compound, symmetry, functional, mean atomic volume [A^3/atom]
HfZr2CN2, Immm, GGA-PBEsol, 12.0